silicon ditelluride (space group Pa3̄), [111] axis strained uniaxially by +1.6%; HSE06; V/N: 25.5 Å³ per atom
Zr₆Ag₇F₃₁ (space group R3̄), [112̄0] axis strained uniaxially by -1%; DD-r2SCANH; calculated min. direct gap: 6.756 eV
LaFe4Al8 (space group I4/mmm), at 5 GPa; r²SCAN; calculated band gap E_g: 0.00 eV
CuPt₃CaB (space group P6/mmm); PBEsol; E_form: -0.65 eV/atom
Sc₄SrBaO₈ (space group P3̄1m); SG4; Voigt–Reuss–Hill shear modulus: 15.84 GPa; Young's modulus (Voigt–Reuss–Hill average): 44.68 GPa; elastic stiffness coefficient c11: 115.1 GPa; elastic stiffness coefficient c12: 104.9 GPa; elastic stiffness coefficient c13: 53.67 GPa
PdRh₅ (space group P3̄m1); PBEsol+DMFT; max. long-lived d moment (PM state): 0.158 Bohr magnetons; max. instantaneous d moment: 1.322 Bohr magnetons; m*/m_band: 1.227
Pt₇Cr₃ (space group C2/m); r²SCAN; average DOS within approximately ±0.2 eV of the Fermi level: 1.002 states/eV per atom; DOS spin polarization near E_F: 61.14 %; highest spin magnetic moment among all atomic sites: 3.270 Bohr magnetons; vs experiment: Cr0.3Pt0.7 (alloy, Cu3Au type, Pm-3m): ordered moment = 2.56 μB (for Cr, 298 K, Cr moment assumed equal on Cr and Pt sites, neutron diffraction and magnetization)
SnPb₅Te₆ (space group C2/m); PBEsol; V/N: 32.9 Å³ per atom